Simulation summary

When zinc- and tungsten-codoped wurtzite GaN, with 37.5% and 12.5% of cation sites occupied, respectively (zero pressure, one Ga24Zn18W6N48 SQS) is calculated with r²SCAN+rVV10, the volume per cation is 23.84 Å3, the c/a lattice parameter ratio is 1.611 and the average internal cell parameter u, in units of c is 0.3803.

We ran r²SCAN+rVV10 on zinc blende GaN co-doped with 12.5% Mg and 4.17% W on the cation sites (zero pressure, one Ga40Mg6W2N48 SQS) and found that its volume per cation is 23.25 Å3.